ωB97X-D3(BJ) predicts that gaseous NbI5⁺ (doublet, rearranged, cation of: niobium pentaiodide) has a shortest Nb-I distance of 2.525 Å.